1. Li2BaTe2 (P-3m1): HSE06 hybrid DFT theoretical bandgap 2.87 eV
2. ScSeBr (Pmmn): HSE06 hybrid DFT theoretical bandgap 2.37 eV
3. ZrSeS (P-3m1): DD-r2SCANH with spin-orbit coupling theoretical bandgap 0.88 eV; vs measured: band gap 1.46 eV (single crystal, n-type, approximate)
4. Ba2CuZn2Sb3 (P6_3/mmc): HSE06 hybrid DFT theoretical bandgap 0.00 eV
5. MnNi3 (R-3m): r2SCAN meta-GGA theoretical bandgap 0.00 eV; vs measured: MnNi3 (ordered fcc, Pm-3m): band gap 0 eV (metallic, no gap)
6. CaHgSn (P6_3mc): GGA-PBE theoretical bandgap 0.00 eV
7. KAgPtBr6 (R3): r2SCAN+rVV10 theoretical bandgap 1.32 eV
8. Sr2MnAlO5 (Ima2): r2SCAN meta-GGA theoretical bandgap 1.15 eV
9. N2S3O2 (C2/c): HSE06 hybrid DFT theoretical bandgap 2.15 eV
10. TlTaB2O6 (Pmn21): DD-r2SCANH with spin-orbit coupling theoretical bandgap 6.03 eV
11. CsCa2Cl5 (I4/mcm): HSE06 hybrid DFT theoretical bandgap 6.45 eV
12. La2HgCd2As4 (P3m1): HSE06 hybrid DFT theoretical bandgap 0.00 eV
13. Hg3OCl2 (Imma): r2SCAN+rVV10 theoretical bandgap 0.79 eV
14. Lu2MgS4 (Fd-3m): HSE06 hybrid DFT theoretical bandgap 2.86 eV
15. Sr2AuBi (Fm-3m): r2SCAN meta-GGA theoretical bandgap 0.67 eV
16. Fe2VAl (I4/mmm), no spin: r2SCAN meta-GGA theoretical bandgap 0.05 eV
17. RbLiB2O4 (P21): DD-r2SCANH with spin-orbit coupling theoretical bandgap 8.26 eV
18. Cs2LiLaBi2 (Ibam): HSE06 hybrid DFT theoretical bandgap 1.24 eV
19. NaAl2SbTe2 (I-4m2): HSEsol theoretical bandgap 1.74 eV
20. orthorhombic Sb2Se3 (Pnma): HSE06 hybrid DFT theoretical bandgap 1.40 eV; vs measured: band gap 1.2 eV (orthorhombic, 0 K, approximate)
21. La6NiAl2 (Immm), no spin: r2SCAN meta-GGA theoretical bandgap 0.00 eV
22. K2MnPdF6 (P2_1/c): r2SCAN+U theoretical bandgap 1.47 eV
23. ScHf2TiTe2 (C2/m): r2SCAN+rVV10 theoretical bandgap 0.00 eV
24. LiAg2VO4 (Pc): HSE06 hybrid DFT theoretical bandgap 3.09 eV